Calculated properties

Compound  Space group  Case  Functional  Result
NbCo₃Ni₃Al  Amm2  substitutional germanium on the aluminum site (Ge_Al), 1 in 4  DFT (PBEsol)  density of states within about 0.4 eV of the Fermi level 1.032 states/eV per atom; spin polarisation near the Fermi level -31.72 %; net spin moment of the cell 9.769 μB; largest spin moment on one atom 0.811 μB
TaCuGa2  P4/mmm  -  DFT (r2SCAN)  density of states within about 0.4 eV of the Fermi level 0.208 states/eV per atom
Sc₃Rh₂In₄  P6̄  substitutional aluminum on the indium site (Al_In) (12-fold site), 1 in 12  DFT (PBEsol)  density of states within about 0.4 eV of the Fermi level 0.547 states/eV per atom
SrCa3Sc2Ag8Ge6  Fmm2  -  HISS  density of states within about 0.4 eV of the Fermi level 0.330 states/eV per atom
MgGa3  I4/mmm  Li substituting for Ga (site 1 of 2), 6.67% Li  r2SCAN+D4  density of states within about 0.4 eV of the Fermi level 0.332 states/eV per atom
La2SbBr2  P-3m1  -  r2SCAN+D3(BJ)  density of states within about 0.4 eV of the Fermi level 0.411 states/eV per atom
ordered Sn₀.₃Ge₀.₁Si₀.₆  Cm  neutral tin vacancy (V_Sn) (site 3 of 3), 30-atom cell  DFT (PBEsol)  density of states within about 0.4 eV of the Fermi level 0.197 states/eV per atom
TaSiTe  P4/nmm  neutral Si vacancy, 24-atom cell  r2SCAN+rVV10  density of states within about 0.4 eV of the Fermi level 0.485 states/eV per atom
Sr₂PtNSb  P4/mmm  neutral antimony vacancy (V_Sb), 30-atom cell  HSEsol  density of states within about 0.4 eV of the Fermi level 0.208 states/eV per atom
LaZnGe  Cmcm  -  rev-vdW-DF2  density of states within about 0.4 eV of the Fermi level 0.604 states/eV per atom
Hf2Zr2NbS10  P3m1  I substituting for S (site 4 of 10), 1 in 30  HISS  density of states within about 0.4 eV of the Fermi level 0.234 states/eV per atom
Sr₃Pt₈Zn  Cm  neutral strontium vacancy (V_Sr) (next to 12 Pt and 4 Sr), 36-atom cell  DFT (PBEsol)  density of states within about 0.4 eV of the Fermi level 0.514 states/eV per atom
ZrSnTe4  Imma  -  DFT (r2SCAN)  density of states within about 0.4 eV of the Fermi level 0.454 states/eV per atom
La₈Ge₃Se₅  R3̄m  neutral selenium vacancy (V_Se) (site 3 of 3), 32-atom cell  DFT (PBEsol)  density of states within about 0.4 eV of the Fermi level 0.451 states/eV per atom
Zr3TaTe8  R-3m  neutral Te vacancy (next to 3 Zr), 24-atom cell  optB88-vdW  density of states within about 0.4 eV of the Fermi level 0.573 states/eV per atom
Hf₂IrSi₂  C2/m  substitutional bismuth on the silicon site (Bi_Si), 1 in 12  r2SCAN+SOC  density of states within about 0.4 eV of the Fermi level 0.340 states/eV per atom
V₄AuSiB₂  Amm2  -  DFT (r2SCAN)  density of states within about 0.4 eV of the Fermi level 0.581 states/eV per atom
V₆RhCu  Pm3̄  neutral antisite vanadium on the copper sublattice, 32-atom cell  DFT (PBEsol)  density of states within about 0.4 eV of the Fermi level 1.024 states/eV per atom
Y₃NbRu₄  P4/mmm  -  r2SCAN+rVV10  density of states within about 0.4 eV of the Fermi level 0.470 states/eV per atom
La3Ru2  R-3c  -  r2SCAN+SOC  density of states within about 0.4 eV of the Fermi level 0.601 states/eV per atom
ZrTiGe  I4/mmm  substitutional tungsten on the titanium site (W_Ti), 1 in 10  DFT (PBEsol)  density of states within about 0.4 eV of the Fermi level 0.822 states/eV per atom
Co3Ni5Ge8  Pm  Sb substituting for Ge (site 2 of 8), 1 in 16  r2SCAN-L  density of states within about 0.4 eV of the Fermi level 0.385 states/eV per atom
YRuRh₂C  Cmmm  substitutional silver on the rhodium site (Ag_Rh), 1 in 12  DFT (PBEsol)  density of states within about 0.4 eV of the Fermi level 0.490 states/eV per atom
CuAl2-type Fe₂B  -  substitutional oxygen on the boron site (O_B), 25% O  DFT (r2SCAN)  density of states within about 0.4 eV of the Fermi level 0.496 states/eV per atom; spin polarisation near the Fermi level -36.08 %; net spin moment of the cell 20.87 μB; largest spin moment on one atom 2.709 μB